polar orthorhombic (Pca21) HfO2 with Sc on 6.25% of the cation sites and W on 3.12% of the cation sites, stress-free, one quasi-random Hf29Sc2WO64 cell by r2SCAN (remark: not checked against measurements) -> a 5.245 angstrom, cell length b 5.021 angstrom, unit-cell edge c 5.055 angstrom
low-density non-crystalline InGaZnO4 (mass density 5.24 g/cm³), In atom (bonded to 5 O at 2.05 to 2.30 Å), defect-free, quenched sample 8 by r2SCAN (remark: such values missed their lab check, which had only other elements; a learned potential made the glass) -> quadrupole coupling constant C_Q of ¹¹⁵In -77 MHz, asymmetry parameter of the nuclear quadrupole interaction 0.70